First-principles data

r2SCAN+rVV10 predicts that monoclinic PtSe2O8 [C2/m, No. 12] (on the lattice of PtS2O8) has a mean distance to the nearest neighbour of 1.693 Å and a mean distance from the Se site to its 4 nearest neighbours of 1.680 Å.